Computed values

Crystal & Space group & Case & measured & Theory & Result \\
\hline
Hf$_{3}$Ta$_{3}$Si$_{4}$ & Amm2, No. 38 & uniaxial [100] strain of +2% & - & PET-OMAD-S (machine-learned potential) & total energy per atom referenced to zero strain 3.124 meV/atom; σ (uniaxial, tension positive) 2.822 GPa \\
Cs2PtF6 & P-3m1 & - & a = 6.22, c = 5.01 Å (trigonal) & PBEsol & ρ 5.765 g cm⁻³; mean nearest-neighbour distance 2.214 angstrom; cell length a 6.180 angstrom; lattice parameter c 5.006 angstrom; ⟨d⟩ from the Cs site to its 12 NNs 3.140 angstrom \\
ZrNb$_{2}$Si$_{2}$C$_{5}$ & P3m1, No. 156 & - & - & RPA@r2SCAN & E$_{form}$ 0.05 eV atom⁻¹ \\
Cu4STe3 & P4mm & on the lattice of Fe4STe3 & - & r2SCAN+rVV10 & average DOS within approximately ±0.2 eV of the Fermi level 0.529 states/eV per atom \\
Cu2SiSe3 & Cc & +4.5% biaxial strain in the (100) plane & - & HSE06 & photon energy at which the absorption coefficient reaches 10 μm⁻¹ 1.569 eV; reflectance at 589 nm 30.11 %; refractive index n (λ = 589 nm) 3.164; imaginary refractive index (589 nm) 0.877; refractive index n (λ = 193 nm) 2.509; imaginary refractive index (193 nm) 1.438 \\
Cd$_{4}$AsSe$_{2}$I & Aem2, No. 39 & - & - & PBEsol & energy relative to the ordered I$\bar{4}$2m structure 2.907 meV/atom \\
CdHgZnSe$_{3}$ & P3m1, No. 156 & - & - & HSE06 & computed band gap 0.64 eV \\
C2Cl16Si6 & P-1 & at 1.5 GPa & - & HSE06+D3 & longest Si bond length in the first coordination shell 2.022 angstrom; volume strain ε$_{V}$ -12.26 % \\